Calculated properties

formula, symmetry, theory, remark, result
Nb2P5, "Pnma, No. 62", r2SCAN+rVV10//rev-vdW-DF2, not checked against measurements, harmonic Gibbs free energy of formation at 200 °C from solid Nb and black phosphorus -0.639 eV atom⁻¹; harmonic Gibbs free energy of formation at 300 °C from solid Nb and black phosphorus -0.634 eV atom⁻¹; harmonic Gibbs free energy of formation at 400 °C from solid Nb and black phosphorus -0.629 eV atom⁻¹
Nb2P, "Pmma, No. 51", RPBE//rev-vdW-DF2, not checked against measurements, harmonic Gibbs free energy of formation at 200 °C from solid Nb and black phosphorus -0.811 eV atom⁻¹; harmonic Gibbs free energy of formation at 300 °C from solid Nb and black phosphorus -0.804 eV atom⁻¹; harmonic Gibbs free energy of formation at 400 °C from solid Nb and black phosphorus -0.797 eV atom⁻¹
NbP, I41md, RPBE//rev-vdW-DF2, not checked against measurements, harmonic Gibbs free energy of formation at 200 °C from solid Nb and black phosphorus -0.971 eV atom⁻¹; harmonic Gibbs free energy of formation at 300 °C from solid Nb and black phosphorus -0.962 eV atom⁻¹; harmonic Gibbs free energy of formation at 400 °C from solid Nb and black phosphorus -0.954 eV atom⁻¹
TiBr4, Pa-3, RPBE//rev-vdW-DF2, not checked against measurements, Gibbs free energy of formation at 200 °C from solid Ti and Br2 gas at 1 bar (harmonic approximation) -0.960 eV atom⁻¹; Gibbs free energy of formation at 300 °C from solid Ti and Br2 gas at 1 bar (harmonic approximation) -0.905 eV atom⁻¹; Gibbs free energy of formation at 400 °C from solid Ti and Br2 gas at 1 bar (harmonic approximation) -0.851 eV atom⁻¹
cementite-type Co3C, -, RPBE//rev-vdW-DF2, not checked against measurements, harmonic ΔG of formation at 200 °C 0.133 eV atom⁻¹; harmonic ΔG of formation at 300 °C 0.130 eV atom⁻¹; harmonic ΔG of formation at 400 °C 0.128 eV atom⁻¹
MoBr4, "C2/m, No. 12", optB88-vdW//rev-vdW-DF2, not checked against measurements; open d shells are described poorly without a U, Gibbs free energy of formation at 200 °C from solid Mo and Br2 gas at 1 bar (harmonic approximation) -0.524 eV atom⁻¹; Gibbs free energy of formation at 300 °C from solid Mo and Br2 gas at 1 bar (harmonic approximation) -0.460 eV atom⁻¹; Gibbs free energy of formation at 400 °C from solid Mo and Br2 gas at 1 bar (harmonic approximation) -0.397 eV atom⁻¹
L12 NbZn3, Pm-3m, r2SCAN+rVV10//rev-vdW-DF2, not checked against measurements, harmonic ΔG of formation at 200 °C -0.168 eV atom⁻¹; harmonic ΔG of formation at 300 °C -0.160 eV atom⁻¹; harmonic ΔG of formation at 400 °C -0.151 eV atom⁻¹
MoOF4, P21/c, optB88-vdW//rev-vdW-DF2, not checked against measurements; has imaginary modes, harmonic free energy of formation at 200 °C from solid Mo and O2 gas at 1 bar and F2 gas at 1 bar -2.268 eV atom⁻¹; harmonic free energy of formation at 300 °C from solid Mo and O2 gas at 1 bar and F2 gas at 1 bar -2.205 eV atom⁻¹; harmonic free energy of formation at 400 °C from solid Mo and O2 gas at 1 bar and F2 gas at 1 bar -2.143 eV atom⁻¹